First-principles data

rhombohedral Ba2PCl(10-14)/cubic silicon(110) stack, coincidence cell 2 | r²SCAN+rVV10 with HSE06 band edges | valence band step from Si to Ba2PCl -0.980 eV | conduction band step from Si to Ba2PCl -0.281 eV
hexagonal molybdenum ditelluride (0001)/cubic SrN2O6(111) stack | r²SCAN+rVV10 with HSE06 band edges | valence band step from SrN2O6 to MoTe2 4.52 eV | conduction band step from SrN2O6 to MoTe2 -0.0490 eV
R-3m Sb2Te2Se(0001) on Pm-3m LaAlO3(110) | r²SCAN+rVV10 with HSE06 band edges | valence band step from LaAlO3 to Sb2Te2Se 2.38 eV | conduction band step from LaAlO3 to Sb2Te2Se -2.28 eV
α-GaGeTe(0001)/rhombohedral La2GeI2(0001) stack | r²SCAN+rVV10 with HSE06 band edges | valence band step from La2GeI2 to GaGeTe 0.645 eV | conduction band step from La2GeI2 to GaGeTe 0.813 eV
I4/mmm K2MgH4(001) on I-4m2 KGa3(112) | r²SCAN+rVV10 with HSE06 band edges | valence band step from KGa3 to K2MgH4 -2.29 eV | conduction band step from KGa3 to K2MgH4 1.80 eV
tetragonal zinc phosphide (001)/cubic zirconium oxysulfide (100) stack, coincidence cell 2 | r²SCAN+rVV10 with HSE06 band edges | valence band step from ZrOS to Zn3P2 2.31 eV | conduction band step from ZrOS to Zn3P2 -0.00332 eV
orthorhombic perovskite barium titanate (010)/tetragonal tin dioxide (100) stack | r²SCAN+rVV10 with HSE06 band edges | valence band step from SnO2 to BaTiO3 0.511 eV | conduction band step from SnO2 to BaTiO3 1.17 eV
half-Heusler YNiSb(110)/rhombohedral lanthanum aluminate (10-14) stack | r²SCAN+rVV10 with HSE06 band edges | valence band step from LaAlO3 to YNiSb 4.28 eV | conduction band step from LaAlO3 to YNiSb -0.566 eV